Calculated properties

crystal	space group	method	volume [Å³/atom]
Li3Cd2SbO6	C2/m	r2SCAN	10.9
GaBeAsTe	R3m	r2SCAN	22.7